Computed values

MgTaIr2 in P4/mmm, tetragonal by r²SCAN => density of states within about 0.2 eV of the Fermi energy 0.599 states/eV per atom, average Fermi velocity 4.682 10⁵ m/s
LaCo2Ga in P6_3/mmc, hexagonal by PBEsol+SOC (remark: doubtful) => density of states within about 0.2 eV of the Fermi energy 1.329 states/eV per atom
Sc3Sn in Pm-3m by r²SCAN+SOC => density of states within about 0.2 eV of the Fermi energy 2.010 states/eV per atom
BeAg2SnSe4 in I-42m, tetragonal by GGA-PBEsol => density of states within about 0.2 eV of the Fermi energy 0.097 states/eV per atom
ordered In0.5Ga1.5NAs in Cmm2, orthorhombic by HSE12s => density of states within about 0.2 eV of the Fermi energy 0.101 states/eV per atom
Fe4STe3 in P4mm, +1.5% biaxial strain in the (001) plane by MGGAC => density of states within about 0.2 eV of the Fermi energy 0.796 states/eV per atom, spin polarisation of the electronic states near the Fermi level -16.08 %, largest atomic spin magnetic moment 2.826 μ_B
InPt5Pd2 in I4/mmm by SOGGA11 => density of states within about 0.2 eV of the Fermi energy 1.157 states/eV per atom
VPtSe2Te2 in P-6m2, hexagonal by rev-vdW-DF2 => density of states within about 0.2 eV of the Fermi energy 0.690 states/eV per atom, spin polarisation of the electronic states near the Fermi level -23.83 %, largest atomic spin magnetic moment 0.577 μ_B
RbCu2Zn2As3 in P-4m2, tetragonal by HSE => density of states within about 0.2 eV of the Fermi energy 0.316 states/eV per atom
Ag7Pb3 in C2/m, monoclinic by rMS-RPBEl => density of states within about 0.2 eV of the Fermi energy 0.314 states/eV per atom
MnVSe3 in P21/m, +0.75% biaxial strain in the (001) plane by rVV10 => density of states within about 0.2 eV of the Fermi energy 0.556 states/eV per atom, largest atomic spin magnetic moment 3.063 μ_B, strain energy E_s 0.441 meV per atom, mean in-plane normal stress in the tension-positive convention 0.528 GPa
Zn3CuS4 in P-43m, cubic by GGA-PBEsol => density of states within about 0.2 eV of the Fermi energy 0.566 states/eV per atom